{"formula": "H-terminated Si(111) (one H per surface Si atom)", "case": "etch step (*Si)3Si• + CH2F2(g) → (*Si)3SiF + CH2F(g) (the dangling bond taking F from CH2F2), cell area 1.15 nm²", "xc": "HSE06-D3(BJ)//r²SCAN+rVV10", "remark": "not checked against measurements", "ΔE_ads prior to reaction (< 0 when bound) [eV]": -0.17, "reaction energy from separated reactants to separated products [eV]": -0.47, "ΔE_rxn from isolated reactants to adsorbed products (before desorption) [eV]": -0.62, "energy required to desorb the volatile reaction product [eV]": 0.15}
{"formula": "α-cristobalite SiO2(101) with 4.9 single silanols per nm²", "case": "etch step (*O)3Si(SH) + HCl(g) → (*O)3SiCl + H2S(g) (HCl replacing SH), 1.63 nm² cell", "xc": "HSE06-D3(BJ)//r²SCAN+rVV10 with a CCSD(T) cluster correction", "remark": "not checked against measurements", "ΔE_ads prior to reaction (< 0 when bound) [eV]": -0.28, "reaction energy from separated reactants to separated products [eV]": -0.27, "ΔE_rxn from isolated reactants to adsorbed products (before desorption) [eV]": -0.73, "energy required to desorb the volatile reaction product [eV]": 0.46}
{"formula": "clean Ge-terminated Si(001)-(2×1)", "case": "reaction SiH2Cl2(g) → SiHCl2* + H* (dissociative adsorption) at the two atoms of one dimer (bare Ge and bare Ge), 2.36 nm² supercell", "xc": "r²SCAN+rVV10", "remark": "not checked against measurements", "adsorption energy of the reactant before it reacts (negative values mean binding) [eV]": -0.47, "reaction energy from separated reactants to product [eV]": -1.80}